Crystal & System & Functional & Remark & Elastic constant C44 [GPa] & Elastic constant C55 [GPa] & Elastic constant C66 [GPa] \\
\hline
polar orthorhombic (Pca21) HfO$_{2}$ with Ca on 3.12% of the cation sites and W on 3.12% of the cation sites & zero stress, single Hf$_{30}$CaWO$_{64}$ SQS, single domain, axis 1 ∥ long axis, axis 3 ∥ P (fluorite reference) & LDA & not checked against measurements & 93 & 97 & 138 \\
Hf$_{0.5}$Zr$_{0.5}$O$_{2}$:Eu (Pca2₁, 12.5% cation-site substitution, 3.12% of O sites vacant for charge balance) & zero stress, single Hf$_{14}$Zr$_{14}$Eu$_{4}$O$_{62}$ SQS, single domain, axis 1 ∥ long axis, axis 3 ∥ P (fluorite reference) & r2SCAN+rVV10 & not checked against measurements & 75 & 61 & 98 \\
polar orthorhombic (Pca21) ZrO2 with Mg on 6.25% of the cation sites and W on 6.25% of the cation sites & stress-free, one quasi-random Zr28Mg2W2O64 cell, single domain, axis 1 the long one and 3 along the polarization as counted from fluorite & r2SCAN+rVV10 & not checked against measurements & 82 & 78 & 112 \\
Hf$_{0.25}$Zr$_{0.75}$O$_{2}$:Al (Pca2₁, 12.5% cation-site substitution, 3.12% of O sites vacant for charge balance) & zero stress, single Zr$_{21}$Hf$_{7}$Al$_{4}$O$_{62}$ SQS, single domain, axis 1 ∥ long axis, axis 3 ∥ P (fluorite reference) & GGA-PBEsol & not checked against measurements; a more distorted form of the stress-free polar phase is lower & 71 & 41 & 80 \\
polar orthorhombic (Pca21) ZrO2 with C on 1.56% of the anion sites and compensating vacancies on 1.56% of the O sites & stress-free, Zr32CO62 cell, single domain, axis 1 the long one and 3 along the polarization as counted from fluorite & r²SCAN & not checked against measurements & 78 & 72 & 103 \\
Mg-doped polar orthorhombic (Pca2_1) ZrO$_{2}$ with Mg on 3.12% of cation sites, compensating vacancies on 1.56% and uncompensated vacancies on 3.12% of the O sites & zero stress, single Zr$_{31}$MgO$_{61}$ SQS, single domain, axis 1 ∥ long axis, axis 3 ∥ P (fluorite reference) & HSE & not checked against measurements & 74 & 65 & 103 \\
polar orthorhombic (Pca21) HfO2 with Li on 6.25% of the cation sites and compensating vacancies on 4.69% of the O sites & stress-free, one quasi-random Hf30Li2O61 cell, single domain, axis 1 the long one and 3 along the polarization as counted from fluorite & LDA & not checked against measurements & 71 & 68 & 91 \\
polar orthorhombic (Pca21) Hf$_{0.5}$Zr$_{0.5}$O$_{2}$ with Y on 6.25% of the cation sites and W on 3.12% of the cation sites & zero stress, single Zr$_{15}$Hf$_{14}$Y$_{2}$WO$_{64}$ SQS, single domain, axis 1 ∥ long axis, axis 3 ∥ P (fluorite reference) & r²SCAN & not checked against measurements & 88 & 81 & 120 \\
Gd–Ti co-doped polar o-phase Hf$_{0.5}$Zr$_{0.5}$O$_{2}$ (Pca2_1) with Gd on 6.25% and Ti on 3.12% of cation sites, compensated by vacancies on 1.56% of O sites & zero stress, single Zr$_{15}$Hf$_{14}$Gd$_{2}$TiO$_{63}$ SQS, single domain, axis 1 ∥ long axis, axis 3 ∥ P (fluorite reference) & LDA & not checked against measurements & 80 & 81 & 118 \\
polar orthorhombic (Pca21) Hf$_{0.5}$Zr$_{0.5}$O$_{2}$ with La on 6.25% of the cation sites and Ta on 6.25% of the cation sites & one Hf$_{14}$Zr$_{14}$La$_{2}$Ta$_{2}$O$_{64}$ quasi-random supercell as a single-domain (001) film, equibiaxial strain of +2%, Voigt axes set with 1 on the long axis and 3 on the polarization vector counted from the fluorite structure & r²SCAN & not checked against measurements & 73 & 22 & 79 \\
polar orthorhombic (Pca21) HfO$_{2}$ with Ga on 9.38% of the cation sites and V on 9.38% of the cation sites & zero stress, single Hf$_{26}$Ga$_{3}$V$_{3}$O$_{64}$ SQS, single domain, axis 1 ∥ long axis, axis 3 ∥ P (fluorite reference) & r2SCAN+rVV10 & not checked against measurements & 77 & 46 & 88 \\
Pca2₁ ZrO$_{2}$ with 6.25% Al on cation sites and 3.12% Cl on anion sites & zero stress, single Zr$_{30}$Al$_{2}$O$_{62}$Cl$_{2}$ SQS, single domain, axis 1 ∥ long axis, axis 3 ∥ P (fluorite reference) & r²SCAN & not checked against measurements & 78 & 49 & 92 \\
polar orthorhombic (Pca21) HfO2 with Ho on 12.5% of the cation sites and compensating vacancies on 3.12% of the O sites & stress-free, one quasi-random Hf28Ho4O62 cell, single domain, axis 1 the long one and 3 along the polarization as counted from fluorite & GGA-PBEsol & not checked against measurements & 74 & 55 & 100 \\
lanthanum-substituted HfO$_{2}$ in the ferroelectric o-phase (Pca21) with a cation doping level of 12.5%, a compensating vacancy concentration of 3.12% of O sites and sequential dopant filling of adjacent (001) cation layers & cell and ions relaxed to zero stress, Hf$_{28}$La$_{4}$O$_{62}$ cell, single-domain state, 1 along the long axis, 3 along P measured from the fluorite phase & HSE & not checked against measurements; the polar phase is strongly distorted & 74 & 67 & 88 \\